First-principles data

* Nb3Ga2C [P4132], (001) surface, 3.5 Å film: SOGGA (remark: doubtful: it includes the strain energy of another functional's geometry) surface energy 2.83 J/m²
* Sc2Ge [P4/nmm], Bi substituting for Ge, 1 in 8: HSE06 density of states within about 0.4 eV of the Fermi level 0.429 states/eV per atom
* SnGa₄Zn₃La₂ [C222, orthorhombic], Li at the Ga position (Li_Ga) (site 2 of 3), 1-in-12 replacement: HSE06 substitution energy 0.26 eV
* ReAgKBr₃Cl₃ [P1, triclinic]: r2SCAN net moment 0.33 μB per atom
* Bi₂CuCs₅ [R-3m, rhombohedral]: PET-OMat-S (machine-learned potential) volume 48.6 Å³ per atom
* InAuTi₄N₂ [P-6m2, hexagonal], neutral N vacancy (V_N), 32-atom supercell, elemental reference states: r2SCAN defect formation energy 4.75 eV
* Ni₄Pt₃Co₂ [C2/m, monoclinic]: PET-OMat-S (machine-learned potential) energy of formation -0.08 eV per atom
* CoRhMnTi [F-43m, cubic]: PBEsol density of states within about 0.2 eV of the Fermi level 0.450 states/eV per atom, mean Fermi velocity 2.965 10⁵ m/s, spin polarisation near the Fermi level 18.16 %, largest spin moment on one atom 3.289 μB